Formula & Case & Functional & Remark & Result \\
\hline
gas-phase oxidative addition Rh(C2H4)2(acac) + H2 → RhH2(C2H4)2(acac) & acac: acetylacetonate & transition-state theory with Eckart tunneling on r²SCAN-D4//ωB97X-D3(BJ) & the same calculation in ωB97M-V missed its lab check on rates; may be far slower at low pressure & log₁₀ of the rate coefficient in cm³ molecule⁻¹ s⁻¹ at 100 °C in the high-pressure limit -20.6; log₁₀ of the rate coefficient in cm³ molecule⁻¹ s⁻¹ at 200 °C in the high-pressure limit -18.7; log₁₀ of the rate coefficient in cm³ molecule⁻¹ s⁻¹ at 300 °C in the high-pressure limit -17.4; log₁₀ of the rate coefficient in cm³ molecule⁻¹ s⁻¹ at 400 °C in the high-pressure limit -16.5 \\
gas-phase protolysis MoH2Cp2 + HCl → MoHCp2Cl + H2 & - & transition-state theory with Eckart tunneling on PW6B95-D3(BJ)//ωB97X-D3(BJ) & the same calculation in ωB97M-V missed its lab check on rates & log₁₀ of the rate coefficient in cm³ molecule⁻¹ s⁻¹ at 100 °C in the high-pressure limit -26.3; log₁₀ of the rate coefficient in cm³ molecule⁻¹ s⁻¹ at 200 °C in the high-pressure limit -23.4; log₁₀ of the rate coefficient in cm³ molecule⁻¹ s⁻¹ at 300 °C in the high-pressure limit -21.5; log₁₀ of the rate coefficient in cm³ molecule⁻¹ s⁻¹ at 400 °C in the high-pressure limit -20.1 \\
gas-phase protolysis Ru(CH3)Cp(CO)2 + N2H4 → Ru(NH2NH)Cp(CO)2 + CH4 & - & transition-state theory with Eckart tunneling on PW6B95-D3(BJ)//ωB97X-D3(BJ) & the same calculation in ωB97M-V missed its lab check on rates & log₁₀ of the rate coefficient in cm³ molecule⁻¹ s⁻¹ at 100 °C in the high-pressure limit -39.4; log₁₀ of the rate coefficient in cm³ molecule⁻¹ s⁻¹ at 200 °C in the high-pressure limit -34.4; log₁₀ of the rate coefficient in cm³ molecule⁻¹ s⁻¹ at 300 °C in the high-pressure limit -30.9; log₁₀ of the rate coefficient in cm³ molecule⁻¹ s⁻¹ at 400 °C in the high-pressure limit -28.5 \\
vapor-phase conversion of CuCl into CuH$_{2}$Cl via H$_{2}$ oxidative addition & - & transition-state theory with Eckart tunneling on r²SCAN-D4//ωB97X-D3(BJ) & the same calculation in ωB97M-V missed its lab check on rates; needs a change of spin, so may be far slower; may be far slower at low pressure; a path in another spin may be far faster & log₁₀ k$_{∞}$ at 100 °C (triplet PES, k$_{∞}$ in cm³ molec⁻¹ s⁻¹) -45.2; log₁₀ k$_{∞}$ at 200 °C (triplet PES, k$_{∞}$ in cm³ molec⁻¹ s⁻¹) -37.8; log₁₀ k$_{∞}$ at 300 °C (triplet PES, k$_{∞}$ in cm³ molec⁻¹ s⁻¹) -33.0; log₁₀ k$_{∞}$ at 400 °C (triplet PES, k$_{∞}$ in cm³ molec⁻¹ s⁻¹) -29.5 \\
gas-phase abstraction Pt(acac)2 + H → Pt(CH3C(O)CHC(CH2)O)(acac) + H2 & acac: acetylacetonate & transition-state theory with Eckart tunneling on PBE0-D3(BJ)//ωB97X-D3(BJ) & not checked against measurements & log₁₀ of the rate coefficient in cm³ molecule⁻¹ s⁻¹ at 100 °C in the high-pressure limit -12.2; log₁₀ of the rate coefficient in cm³ molecule⁻¹ s⁻¹ at 200 °C in the high-pressure limit -11.8; log₁₀ of the rate coefficient in cm³ molecule⁻¹ s⁻¹ at 300 °C in the high-pressure limit -11.5; log₁₀ of the rate coefficient in cm³ molecule⁻¹ s⁻¹ at 400 °C in the high-pressure limit -11.2 \\
gas-phase ligand exchange between MoO$_{2}$Br$_{2}$ and BCl$_{3}$ to form MoO$_{2}$BrCl and BBrCl$_{2}$ & - & transition-state theory with Eckart tunneling on PBE0-D3(BJ)//ωB97X-D3(BJ) & not checked against measurements & log₁₀ of the rate coefficient in cm³ molecule⁻¹ s⁻¹ at 100 °C in the high-pressure limit -21.7; log₁₀ of the rate coefficient in cm³ molecule⁻¹ s⁻¹ at 200 °C in the high-pressure limit -20.2; log₁₀ of the rate coefficient in cm³ molecule⁻¹ s⁻¹ at 300 °C in the high-pressure limit -19.3; log₁₀ of the rate coefficient in cm³ molecule⁻¹ s⁻¹ at 400 °C in the high-pressure limit -18.6 \\
the gas-phase ligand exchange VOCl3 + Zn(C2H5)2 → VO(C2H5)Cl2 + Zn(C2H5)Cl & - & transition-state theory with Eckart tunneling on PBE0-D3(BJ)//ωB97X-D3(BJ) & not checked against measurements & log₁₀ of the rate coefficient in cm³ molecule⁻¹ s⁻¹ at 100 °C in the high-pressure limit -17.3; log₁₀ of the rate coefficient in cm³ molecule⁻¹ s⁻¹ at 200 °C in the high-pressure limit -16.9; log₁₀ of the rate coefficient in cm³ molecule⁻¹ s⁻¹ at 300 °C in the high-pressure limit -16.6; log₁₀ of the rate coefficient in cm³ molecule⁻¹ s⁻¹ at 400 °C in the high-pressure limit -16.4 \\
gas-phase reaction HfCl4 + cyclo[NHSiH2NHSiH2] → Hf(cyclo[NSiH2NHSiH2])Cl3 + HCl & second reactant: a molecular model of a silazane ring of two Si; surface modeled: silicon nitride & transition-state theory with Eckart tunneling on CCSD(T)//ωB97X-D3(BJ) & not checked against measurements; a structure keeps a stray imaginary mode; its basis overbinds saddles with such heavy atoms, so the barrier is probably too low & log₁₀ of the rate coefficient in cm³ molecule⁻¹ s⁻¹ at 100 °C in the high-pressure limit -20.3; log₁₀ of the rate coefficient in cm³ molecule⁻¹ s⁻¹ at 200 °C in the high-pressure limit -19.1; log₁₀ of the rate coefficient in cm³ molecule⁻¹ s⁻¹ at 300 °C in the high-pressure limit -18.3; log₁₀ of the rate coefficient in cm³ molecule⁻¹ s⁻¹ at 400 °C in the high-pressure limit -17.7 \\
gas-phase reaction SiCl(CH3)3 + cyclo[NHSiH2NHSiH2] → Si(CH3)3(cyclo[NSiH2NHSiH2]) + HCl & second reactant: a molecular model of a silazane ring of two Si; surface modeled: silicon nitride & transition-state theory with Eckart tunneling on CCSD(T)//ωB97X-D3(BJ) & not checked against measurements; a structure keeps a stray imaginary mode & log₁₀ of the rate coefficient in cm³ molecule⁻¹ s⁻¹ at 100 °C in the high-pressure limit -31.3; log₁₀ of the rate coefficient in cm³ molecule⁻¹ s⁻¹ at 200 °C in the high-pressure limit -28.0; log₁₀ of the rate coefficient in cm³ molecule⁻¹ s⁻¹ at 300 °C in the high-pressure limit -25.8; log₁₀ of the rate coefficient in cm³ molecule⁻¹ s⁻¹ at 400 °C in the high-pressure limit -24.2 \\
gas-phase oxidative addition Mo(CH2CHCH2)Cp(CO) + Si2H6 → Mo(CH2CHCH2)(SiH3)2Cp(CO) & - & transition-state theory with Eckart tunneling on ωB97M-V//ωB97X-D3(BJ) & this method missed its lab check on rates; part of the path wasn't followed, so the barrier may be higher; overstated, as the saddle lies below the reactants; may be far slower at low pressure & log₁₀ of the rate coefficient in cm³ molecule⁻¹ s⁻¹ at 100 °C in the high-pressure limit -15.6; log₁₀ of the rate coefficient in cm³ molecule⁻¹ s⁻¹ at 200 °C in the high-pressure limit -15.6; log₁₀ of the rate coefficient in cm³ molecule⁻¹ s⁻¹ at 300 °C in the high-pressure limit -15.5; log₁₀ of the rate coefficient in cm³ molecule⁻¹ s⁻¹ at 400 °C in the high-pressure limit -15.4 \\
gas-phase reaction Ru(cymene) + Si(NH2)4 → RuH(NHSi(NH2)3)(cymene) & second reactant: a molecular model of an amino group; surface modeled: silicon nitride; cymene: p-cymene & transition-state theory with Eckart tunneling on PBE0-D3(BJ)//ωB97X-D3(BJ) (ωB97X-V for some structures) & not checked against measurements; another of the model's groups binds in the highest saddle, which may lie too low; needs a change of spin, so may be far slower; overstated, as the saddle lies below the reactants & log10 of the singlet-channel high-pressure limiting rate coefficient in cm³ molecule⁻¹ s⁻¹ at 100 °C -9.6; log10 of the singlet-channel high-pressure limiting rate coefficient in cm³ molecule⁻¹ s⁻¹ at 200 °C -9.5; log10 of the singlet-channel high-pressure limiting rate coefficient in cm³ molecule⁻¹ s⁻¹ at 300 °C -9.5; log10 of the singlet-channel high-pressure limiting rate coefficient in cm³ molecule⁻¹ s⁻¹ at 400 °C -10.0 \\
the gas-phase reaction HfCl4 + Si(OSiH3)3 → HfCl3 + SiCl(OSiH3)3 & second reactant: a molecular model of an E′ centre, which is a threefold Si with an unpaired electron; surface modeled: silica & transition-state theory with Eckart tunneling on r²SCAN-D4//ωB97X-D3(BJ) & not checked against measurements; another of the model's groups binds in the highest saddle, which may lie too low; overstated, as the saddle lies below the reactants; strong spin-orbit coupling is left out & log₁₀ of the rate coefficient in cm³ molecule⁻¹ s⁻¹ at 100 °C in the high-pressure limit -14.9; log₁₀ of the rate coefficient in cm³ molecule⁻¹ s⁻¹ at 200 °C in the high-pressure limit -15.2; log₁₀ of the rate coefficient in cm³ molecule⁻¹ s⁻¹ at 300 °C in the high-pressure limit -15.3; log₁₀ of the rate coefficient in cm³ molecule⁻¹ s⁻¹ at 400 °C in the high-pressure limit -15.4 \\
gas-phase reaction Ru(chd)(CO)2 + SiH3NHSiH3 → RuH(N(SiH3)2)(chd)(CO)2 & second reactant: a molecular model of an imide bridge; surface modeled: silicon nitride; chd: 1,3-cyclohexadiene & transition-state theory with Eckart tunneling on PW6B95-D3(BJ)//ωB97X-D3(BJ) & not checked against measurements; part of the path wasn't followed, so the barrier may be higher & log₁₀ of the rate coefficient in cm³ molecule⁻¹ s⁻¹ at 100 °C in the high-pressure limit -25.7; log₁₀ of the rate coefficient in cm³ molecule⁻¹ s⁻¹ at 200 °C in the high-pressure limit -23.7; log₁₀ of the rate coefficient in cm³ molecule⁻¹ s⁻¹ at 300 °C in the high-pressure limit -22.4; log₁₀ of the rate coefficient in cm³ molecule⁻¹ s⁻¹ at 400 °C in the high-pressure limit -21.4 \\
gas-phase reaction Hf(MeCp)2(CH3)2 + cyclo[OSiH2OSiH2OSiH2] → Hf(OSiH2OSiH2OSiH2CH3)(MeCp)2(CH3) & second reactant: a molecular model of a siloxane ring of three Si; surface modeled: silica & transition-state theory with Eckart tunneling on r²SCAN-D4//ωB97X-D3(BJ) & not checked against measurements & log₁₀ of the rate coefficient in cm³ molecule⁻¹ s⁻¹ at 100 °C in the high-pressure limit -29.0; log₁₀ of the rate coefficient in cm³ molecule⁻¹ s⁻¹ at 200 °C in the high-pressure limit -26.6; log₁₀ of the rate coefficient in cm³ molecule⁻¹ s⁻¹ at 300 °C in the high-pressure limit -25.0; log₁₀ of the rate coefficient in cm³ molecule⁻¹ s⁻¹ at 400 °C in the high-pressure limit -23.8 \\
gas-phase formation of SiHCl$_{2}$OOH and HCl from SiHCl$_{3}$ and H$_{2}$O$_{2}$ by protonolysis & - & transition-state theory with Eckart tunneling on PW6B95-D3(BJ)//ωB97X-D3(BJ) & the same calculation in ωB97M-V missed its lab check on rates & log₁₀ of the rate coefficient in cm³ molecule⁻¹ s⁻¹ at 100 °C in the high-pressure limit -26.0; log₁₀ of the rate coefficient in cm³ molecule⁻¹ s⁻¹ at 200 °C in the high-pressure limit -23.5; log₁₀ of the rate coefficient in cm³ molecule⁻¹ s⁻¹ at 300 °C in the high-pressure limit -21.8; log₁₀ of the rate coefficient in cm³ molecule⁻¹ s⁻¹ at 400 °C in the high-pressure limit -20.6 \\
gas-phase protolysis Ru(EtCp)(dmpd) + CH3OH → Ru(CH3O)(EtCp) + Hdmpd & Hdmpd: 2,4-dimethyl-1,3-pentadiene, dmpd: 2,4-dimethylpentadienyl & transition-state theory with Eckart tunneling on ωB97M-V//ωB97X-D3(BJ) & this method missed its lab check on rates & log₁₀ of the rate coefficient in cm³ molecule⁻¹ s⁻¹ at 100 °C in the high-pressure limit -30.3; log₁₀ of the rate coefficient in cm³ molecule⁻¹ s⁻¹ at 200 °C in the high-pressure limit -25.3; log₁₀ of the rate coefficient in cm³ molecule⁻¹ s⁻¹ at 300 °C in the high-pressure limit -23.0; log₁₀ of the rate coefficient in cm³ molecule⁻¹ s⁻¹ at 400 °C in the high-pressure limit -21.7 \\
gas-phase abstraction Ir(MeCp)(cod) + OH → Ir(cyclo[CH2CH2CHCHCH2CHCHCH])(MeCp) + H2O & cod: 1,5-cyclooctadiene & transition-state theory with Eckart tunneling on PW6B95-D3(BJ)//ωB97X-D3(BJ) & not checked against measurements; overstated, as the saddle lies below the reactants & log₁₀ of the rate coefficient in cm³ molecule⁻¹ s⁻¹ at 100 °C in the high-pressure limit -9.9; log₁₀ of the rate coefficient in cm³ molecule⁻¹ s⁻¹ at 200 °C in the high-pressure limit -10.6; log₁₀ of the rate coefficient in cm³ molecule⁻¹ s⁻¹ at 300 °C in the high-pressure limit -11.0; log₁₀ of the rate coefficient in cm³ molecule⁻¹ s⁻¹ at 400 °C in the high-pressure limit -11.4 \\
reaction of Ga(CH$_{3}$)$_{3}$ with SiH$_{4}$ to form Ga(SiH$_{3}$)(CH$_{3}$)$_{2}$ and CH$_{4}$ in the gas phase & - & transition-state theory with Eckart tunneling on PW6B95-D3(BJ)//ωB97X-D3(BJ) & not checked against measurements & log₁₀ of the rate coefficient in cm³ molecule⁻¹ s⁻¹ at 100 °C in the high-pressure limit -32.0; log₁₀ of the rate coefficient in cm³ molecule⁻¹ s⁻¹ at 200 °C in the high-pressure limit -28.0; log₁₀ of the rate coefficient in cm³ molecule⁻¹ s⁻¹ at 300 °C in the high-pressure limit -25.3; log₁₀ of the rate coefficient in cm³ molecule⁻¹ s⁻¹ at 400 °C in the high-pressure limit -23.4 \\
the gas-phase addition MoO2Cl2 + CH3OH → MoO(CH3O)(OH)Cl2 & - & transition-state theory with Eckart tunneling on r²SCAN-D4//ωB97X-D3(BJ) & not checked against measurements; may be far slower at low pressure & log₁₀ of the rate coefficient in cm³ molecule⁻¹ s⁻¹ at 100 °C in the high-pressure limit -20.6; log₁₀ of the rate coefficient in cm³ molecule⁻¹ s⁻¹ at 200 °C in the high-pressure limit -19.4; log₁₀ of the rate coefficient in cm³ molecule⁻¹ s⁻¹ at 300 °C in the high-pressure limit -18.6; log₁₀ of the rate coefficient in cm³ molecule⁻¹ s⁻¹ at 400 °C in the high-pressure limit -17.9 \\
gas-phase formation of Ti(HCOO)F$_{3}$ and HF from TiF$_{4}$ and HCOOH by protonolysis & - & transition-state theory with Eckart tunneling on PBE0-D3(BJ)//ωB97X-D3(BJ) & the same calculation in ωB97M-V missed its lab check on rates & log₁₀ of the rate coefficient in cm³ molecule⁻¹ s⁻¹ at 100 °C in the high-pressure limit -18.7; log₁₀ of the rate coefficient in cm³ molecule⁻¹ s⁻¹ at 200 °C in the high-pressure limit -17.6; log₁₀ of the rate coefficient in cm³ molecule⁻¹ s⁻¹ at 300 °C in the high-pressure limit -16.9; log₁₀ of the rate coefficient in cm³ molecule⁻¹ s⁻¹ at 400 °C in the high-pressure limit -16.3 \\
bimolecular gas-phase insertion step SiH$_{2}$ + VOCl$_{3}$ → VO(SiH$_{2}$Cl)Cl$_{2}$ & - & transition-state theory with Eckart tunneling on r²SCAN-D4//ωB97X-D3(BJ) & the same calculation in ωB97M-V missed its lab check on rates; overstated, as the saddle lies below the reactants; may be far slower at low pressure & log₁₀ of the rate coefficient in cm³ molecule⁻¹ s⁻¹ at 100 °C in the high-pressure limit -9.4; log₁₀ of the rate coefficient in cm³ molecule⁻¹ s⁻¹ at 200 °C in the high-pressure limit -9.4; log₁₀ of the rate coefficient in cm³ molecule⁻¹ s⁻¹ at 300 °C in the high-pressure limit -9.7; log₁₀ of the rate coefficient in cm³ molecule⁻¹ s⁻¹ at 400 °C in the high-pressure limit -10.1 \\
the gas-phase reaction MoOF4 + Si(OH)(OSiH3)3 → Mo(OSi(OSiH3)3)(OH)F4 & second reactant: a molecular model of a lone silanol; surface modeled: silica & transition-state theory with Eckart tunneling on PBE0-D3(BJ)//ωB97X-D3(BJ) (ωB97X-V for some structures) & not checked against measurements & log₁₀ of the rate coefficient in cm³ molecule⁻¹ s⁻¹ at 100 °C in the high-pressure limit -26.8; log₁₀ of the rate coefficient in cm³ molecule⁻¹ s⁻¹ at 200 °C in the high-pressure limit -24.7; log₁₀ of the rate coefficient in cm³ molecule⁻¹ s⁻¹ at 300 °C in the high-pressure limit -23.3; log₁₀ of the rate coefficient in cm³ molecule⁻¹ s⁻¹ at 400 °C in the high-pressure limit -22.2 \\
the gas-phase ligand exchange WOCl4 + SiH3N(CH3)2 → WO(N(CH3)2)Cl3 + SiH3Cl & - & transition-state theory with Eckart tunneling on r²SCAN-D4//ωB97X-D3(BJ) & not checked against measurements & log₁₀ of the rate coefficient in cm³ molecule⁻¹ s⁻¹ at 100 °C in the high-pressure limit -20.1; log₁₀ of the rate coefficient in cm³ molecule⁻¹ s⁻¹ at 200 °C in the high-pressure limit -19.3; log₁₀ of the rate coefficient in cm³ molecule⁻¹ s⁻¹ at 300 °C in the high-pressure limit -18.8; log₁₀ of the rate coefficient in cm³ molecule⁻¹ s⁻¹ at 400 °C in the high-pressure limit -18.4 \\
the gas-phase ligand exchange Cu(acac)2 + SiH2Cl2 → Cu(acac)Cl + SiH2ClOC(CH3)(CHC(CH3)(O)) & acac: acetylacetonate & transition-state theory with Eckart tunneling on r²SCAN-D4//ωB97X-D3(BJ) & not checked against measurements & log₁₀ of the rate coefficient in cm³ molecule⁻¹ s⁻¹ at 100 °C in the high-pressure limit -24.4; log₁₀ of the rate coefficient in cm³ molecule⁻¹ s⁻¹ at 200 °C in the high-pressure limit -22.6; log₁₀ of the rate coefficient in cm³ molecule⁻¹ s⁻¹ at 300 °C in the high-pressure limit -21.4; log₁₀ of the rate coefficient in cm³ molecule⁻¹ s⁻¹ at 400 °C in the high-pressure limit -20.6 \\